Relaxed structures from a DFT study of a Si dangling bond (backed by two Si and one O) near the interface of HfO2/SiO2 on Si(001) (model 2)

They can include metastable forms and reference structures, such as a clean host or a free molecule. Learned potentials proposed many of the starting structures, and made any amorphous part.

A reaction's end (H5Hf33O130Si122, charge -1), relaxed in HSE06:
290
Lattice="10.8885 0 0 0 10.8885 0 -0.2638 -0.329 39.0348" pbc="T T T"
O 7.954 7.972 0.208
O 2.733 8.061 0.28
O 2.672 2.568 0.368
Si 1.645 6.889 0.625
Si 9.02 9.163 0.576
Si 1.582 1.417 0.749
Si 7.358 1.619 0.664
Si 6.84 6.872 0.691
Si 8.97 3.426 0.752
Si 3.75 3.703 0.818
Si 3.84 9.178 0.759
Si 10.771 8.013 1.757
Si 5.465 2.512 1.872
Si 8.024 5.23 1.926
Si 10.774 2.518 1.973
Si 2.618 5.301 2.083
Si 5.367 8.02 2.092
Si 2.67 10.718 2.053
Si 8.091 10.744 2.056
Si 9.46 6.626 3.216
Si 4.093 1.193 3.325
Si 6.694 3.906 3.337
Si 1.217 9.328 3.276
Si 9.52 1.133 3.399
Si 1.207 3.929 3.356
Si 4.024 6.616 3.416
Si 6.697 9.421 3.412
Si 2.663 2.562 4.644
Si 8.111 7.99 4.64
Si 8.098 2.539 4.667
Si 5.363 5.237 4.74
Si 10.76 5.299 4.69
Si 2.603 7.996 4.669
Si 10.839 10.662 4.738
Si 5.346 10.741 4.773
Si 1.325 1.178 6.024
Si 9.427 3.911 6.046
Si 1.265 6.635 6.042
Si 6.746 6.63 6.027
Si 6.743 1.21 6.07
Si 3.986 3.898 6.078
Si 3.959 9.347 6.058
Si 9.446 9.324 6.067
Si 10.826 2.539 7.365
Si 5.379 2.557 7.427
Si 2.623 5.279 7.408
Si 8.078 5.272 7.406
Si 5.353 7.976 7.379
Si 10.811 7.976 7.423
Si 2.631 10.712 7.425
Si 8.083 10.709 7.409
Si 9.46 1.192 8.745
Si 6.714 9.328 8.745
Si 4.016 1.176 8.75
Si 1.271 3.903 8.75
Si 6.734 3.929 8.792
Si 3.991 6.636 8.773
Si 9.443 6.616 8.765
Si 1.269 9.347 8.786
Si 2.658 2.547 10.079
Si 8.141 2.58 10.128
Si 10.783 5.245 10.113
Si 5.354 5.281 10.137
Si 8.085 7.979 10.112
Si 5.359 10.689 10.092
Si 10.759 10.685 10.118
Si 2.64 8 10.156
Si 1.267 1.182 11.378
Si 6.766 1.157 11.383
Si 4.012 3.885 11.473
Si 1.222 6.618 11.461
Si 6.738 6.632 11.491
Si 9.401 9.33 11.517
Si 4.017 9.374 11.513
Si 9.481 3.929 11.57
Si 5.443 2.486 12.745
Si 0.004 2.493 12.83
Si 2.599 5.255 12.772
Si 2.562 10.743 12.775
Si 8.056 10.756 12.84
Si 8.052 5.287 12.919
Si 5.433 8.031 12.855
Si 10.766 7.962 12.87
Si 3.965 1.24 14.066
Si 3.998 6.623 14.053
Si 9.564 1.089 14.153
Si 1.371 3.842 14.229
Si 6.735 3.791 14.221
Si 1.173 9.439 14.151
Si 9.351 6.693 14.341
Si 6.682 9.477 14.302
Si 4.956 4.889 15.276
Si 2.778 8.186 15.29
Si 3.395 3.105 15.399
Si 10.527 4.922 15.371
Si 8.405 2.611 15.492
Si 4.876 10.522 15.506
Si 8.313 8.479 15.683
Si 10.748 10.655 15.745
O 3.885 9.267 15.849
O 9.412 3.844 15.87
O 9.538 9.468 16.026
O 2.123 7.402 16.571
H 5.253 5.244 16.694
O 0.38 5.346 16.744
O 8.043 1.888 16.922
O 5.05 0.367 16.97
O 3.818 2.699 16.971
O 7.567 8.3 17.172
Si 1.198 6.479 17.479
H 1.58 10.321 17.831
Si 4.657 1.659 17.874
O 0.085 7.418 18.184
H 2.087 9.891 18.175
Si 7.619 1.436 18.408
O 2.129 5.641 18.524
O 7.601 10.685 18.515
O 6.091 2.022 18.588
Si 7.592 9.075 18.589
O 3.605 1.481 19.134
O 3.906 7.434 19.088
O 4.217 9.961 19.441
O 8.647 2.013 19.539
O 6.351 8.512 19.518
O 8.877 8.537 19.453
Si 10.376 7.906 19.575
Si 3.07 6.184 19.693
Si 4.78 8.53 19.886
Si 3.654 0.337 20.234
O 4.162 5.153 20.252
O 0.554 8.79 20.339
O 10.009 6.583 20.511
O 10.49 3.757 20.592
O 6.761 5.801 20.74
Si 9.656 2.355 20.785
O 2.029 6.575 20.905
O 2.251 -0.127 20.965
O 10.736 1.108 20.975
Si 5.412 5.103 21.269
O 4.264 8.346 21.436
O 4.585 0.709 21.489
Hf 8.259 6.759 21.576
O 5.586 3.56 21.673
Hf 1.974 8.507 21.709
Hf 0.224 5.242 21.796
O 6.994 10.498 21.805
Si 1.023 0.534 21.909
O 8.809 2.399 22.182
O 9.091 8.69 22.294
Si 5.662 0.228 22.547
O 6.808 7.942 22.606
O 9.156 5.487 22.696
Si 7.66 9.341 22.731
O 0.704 10.02 22.713
O 5.075 5.734 22.792
O 1.63 1.611 22.904
O 0.581 7.35 22.976
O -0.041 3.793 23.13
O 2.037 5.013 23.127
O 6.027 1.492 23.51
O 2.915 8.178 23.522
Hf 5.39 3.578 23.606
Hf 4.917 7.729 23.607
O 5.32 9.967 23.666
Hf 9.09 3.298 23.913
Hf 10.412 8.831 24.017
Hf 1.599 3.196 24.123
O 7.977 9.948 24.199
O 3.678 2.838 24.324
O 7.192 3.977 24.278
Hf 1.974 6.547 24.461
O 8.985 7.696 24.963
O -0.145 2.397 25.204
O 3.828 6.552 25.179
Hf 6.647 0.405 25.267
O 8.255 1.85 25.274
O 6.149 7.522 25.264
O 0.681 5.225 25.391
O 0.034 10.228 25.433
O 0.678 7.818 25.613
O 5.226 4.388 25.862
O 9.102 4.481 25.903
O 2.028 3.299 26.146
Hf 9.991 6.333 26.127
O 5.826 1.973 26.204
Hf 9.799 0.826 26.299
Hf 3.924 2.77 26.419
Hf 7.175 3.608 26.401
Hf 7.551 8.571 26.372
O 5.678 10.05 26.456
O 8.195 10.509 26.593
Hf 5.188 6.318 26.755
Hf 0.217 3.699 27.023
O 3.086 8.822 27.229
Hf 1.185 9.409 27.153
O 3.346 1.004 27.284
O 6.85 5.239 27.532
O 9.004 7.582 27.459
O 9.739 2.314 27.688
O 6.333 7.786 27.804
O 0.079 0.057 27.887
O 10.684 5.529 27.877
Hf 4.477 10.158 28.142
O 7.259 2.817 28.318
O 3.865 3.539 28.323
O 3.847 6.237 28.254
O 1.107 2.736 28.548
O 0.757 7.993 28.477
O 6.461 10.15 29.079
Hf 2.905 1.931 29.184
O 2.331 10.029 29.228
Hf 9.929 7.119 29.292
Hf 2.728 7.748 29.284
O 4.61 0.868 29.449
Hf 10.526 1.378 29.455
Hf 7.17 4.509 29.525
Hf 6.613 1.289 29.578
O 4.483 8.626 29.622
O 8.624 0.778 29.669
O 8.868 5.461 29.773
Hf 6.436 8.161 29.827
Hf 4.141 4.819 30.01
O 5.942 6.059 29.984
O 8.568 8.447 30.062
O 5.652 3.225 30.26
O 1.523 1.262 30.499
O 2.725 6.069 30.531
O 2.901 3.308 30.817
O 10.512 10.497 30.819
O 10.502 2.847 31.049
O -0.156 6.434 31.004
O 1.813 8.238 31.111
Hf 1.645 10.206 31.204
Hf 8.532 10.323 31.261
O 7.851 3.803 31.365
O 6.999 1.118 31.516
Hf 9.702 4.715 31.58
O 6.796 9.168 31.669
Hf 1.391 2.737 32.03
O 4.966 4.782 32.138
O 3.386 10.387 32.089
Hf 6.137 2.895 32.315
Hf 1.549 6.535 32.265
O 0.798 4.588 32.491
O 5.336 7.466 32.663
O 1.157 0.766 32.926
O 4.663 1.655 32.86
Si 6.187 8.763 33.131
Si 4.739 6.029 33.183
O 8.856 10.352 33.235
Si 4.205 0.177 33.286
O 9.013 5.365 33.294
O 3.169 6.221 33.379
O 0.578 7.591 33.616
O 5.352 10.005 33.738
O 6.552 3.332 34.183
O 7.402 8.446 34.163
Si 1.694 0.947 34.445
O 1.599 2.639 34.403
O 5.614 5.77 34.504
O 3.184 0.382 34.572
Si 8.55 9.542 34.606
Si 9.243 5.144 34.864
O 10.196 3.82 35.023
Si 0.032 7.643 35.116
Si 6.393 4.545 35.214
O 9.914 8.909 35.226
O 10.021 6.369 35.537
O 0.783 0.409 35.649
Si 0.804 3.574 35.553
O 7.876 4.97 35.692
O 1.626 4.912 35.79
O 7.907 10.393 35.84
O 1.322 7.543 36.13
O 5.482 4.26 36.512
Si 1.927 6.174 36.779
O 0.735 2.663 36.88
Si 0.247 1.12 37.017
O 3.545 6.177 36.958
O 9.539 1.059 37.105
Si 8.356 -0.032 37.32
Si 4.685 5.182 37.57
O 7.135 0.676 38.137
O 1.143 5.888 38.179
O 8.988 9.631 38.193
O 0.875 0.451 38.334
H 9.074 3.476 38.398
O 5.763 6.052 38.399
O 3.945 4.106 38.491
H 4.2 9.438 38.58
